Calculated properties

We ran DFT (r2SCAN) on monoclinic Na2Mn2VSe4 (space group C2/m) and found that its minimum manganese–selenium bond distance d_min is 2.40 Å, its minimum vanadium–selenium bond distance d_min is 2.69 Å and its minimum sodium–selenium bond distance d_min is 2.99 Å.
When monoclinic CaTi(PO4)2 (space group C2/c) is calculated with DFT (r2SCAN), the C46 is 13.8 GPa.
We ran DFT (r2SCAN) on AgCr2PaO8 (space group I-4m2) and found that its depth of the opposite-spin VBM below the overall VBM is 1.02 eV and its spin splitting between the conduction band edges is 0.05 eV.
When orthorhombic MgScInS4 (space group Imma) is calculated with DFT (r2SCAN), the conduction-band density-of-states effective mass is 0.25 m₀, the effective conduction band density of states (300 K) is 3.2e+18 per cm³, the energy offset of the second conduction band from the first is 1.13 eV, the hole mass is 1.0 m₀, the mh* (DOS) is 2.4 m₀ and the effective density of states at the valence band edge at 300 K is 9e+19 per cm³.
We ran DFT (r2SCAN) on tetragonal ordered LaZn2Ge1.5Si0.5 (space group P-4m2) and found that its ε2^inter(0.5 eV) is 35, its ε2^inter(0.75 eV) is 39, its ε2^inter(1 eV) is 36, its ε2^inter(1.25 eV) is 27, its ε2^inter(1.5 eV) is 30 and its ε2^inter(2 eV) is 28.
When orthorhombic V6Si5 (space group Ibam) is calculated with DFT (r2SCAN), the DOS at EF is 0.61 per eV per atom.
We ran DFT (r2SCAN) on trigonal ZrW3Fe8 (space group P3m1) and found that its DOS at EF is 0.88 per eV per atom.
We ran DFT (r2SCAN) on orthorhombic Rh3Bi2As (space group Cmc21) and found that its Rh 4d orbital occupancy per atom is 8.4, its mean energy of the filled rhodium 4d states measured from the Fermi level is -2.58 eV, its Bi 6s orbital occupancy per atom is 1.8, its mean energy of the filled bismuth 6s states measured from the Fermi level is -11.29 eV, its Bi 6p orbital occupancy per atom is 3.0 and its mean energy of the filled bismuth 6p states measured from the Fermi level is -3.57 eV.
When cubic Sm3Cu3Sb4 (space group I-43d) is calculated with r2SCAN shifted to the HSE06 gap, the direct absorption coefficient at 589 nm is 60 per μm and the theoretical maximum power conversion efficiency of a 0.5 μm thick solar cell from direct absorption is 13.0 %.
When trigonal Ba3CaSn2O9 (space group P-3m1) is calculated with DFT (r2SCAN), the O 2p orbital occupancy per atom is 5.1 and the mean energy of the filled oxygen 2p states measured from the Fermi level is -1.59 eV.
We ran DFT (r2SCAN) on monoclinic V2Ni8Ge (space group C2/m) and found that its 400–700 nm absorption cross section per volume of a sphere in water in the small-particle limit is 10 μm²/μm³ and its 700–1350 nm absorption cross section per volume of a sphere in water in the small-particle limit is 3.4 μm²/μm³.
When ScTiO3 (space group R-3) is calculated with r2SCAN+U shifted to the HSE06 gap, the calculated absorption onset relative to the band gap is 0.13 eV, the lowest photon energy with direct absorption coefficient α_dir ≥ 10 μm⁻¹ is 2.53 eV, the direct absorption coefficient at 589 nm is 0.00 per μm and the theoretical maximum power conversion efficiency of a 0.5 μm thick solar cell from direct absorption is 12.8 %.
We ran DFT (r2SCAN) on orthorhombic Ba2Sr5Zn (space group Pbam) and found that its ρ is 3.13 g/cm3.
We ran r2SCAN+U on Cu2InRuO6 (space group C2/c) and found that its mean net atomic charge of Cu from Bader analysis is 1.19 e, its mean net atomic charge of In from Bader analysis is 1.96 e, its mean net atomic charge of Ru from Bader analysis is 2.14 e and its mean net atomic charge of O from Bader analysis is -1.08 e.
We ran DFT (r2SCAN) on tetragonal CuAgSb (space group I4/mmm) and found that its (ρλ)_max (worst transport axis) is 15.0 ×10⁻¹⁶ Ω m².
When triclinic Mn3Fe9C4 (space group P1) is calculated with DFT (r2SCAN), the Mn 3d orbital occupancy per atom is 5.7, the mean energy of the filled manganese 3d states measured from the Fermi level is -2.43 eV, the Fe 3d orbital occupancy per atom is 6.7, the mean energy of the filled iron 3d states measured from the Fermi level is -2.76 eV, the C 2p orbital occupancy per atom is 3.5 and the mean energy of the filled carbon 2p states measured from the Fermi level is -5.43 eV.